Computed values

crystal & theory & remark & result \\
\hline
film of Hf3Ge2(100) (P4/mbm) on Ta3I7(001) (Cmce) & r2SCAN+rVV10 with HSE06 band edges & this method failed a lab check: a barrier's change between two metals on one substrate & electron injection barrier 0.47 eV; hole injection barrier 0.77 eV \\
NiAl(110)–W5Si3-type Mo5Si3(101) interface & r2SCAN+rVV10 & - & reversible work per unit area to separate the interface into two free surfaces 3.44 J/m2; effective work of adhesion min(W_sep, 2γ_metal) 3.44 J/m2; θc 44 °; interfacial distance 1.80 Å \\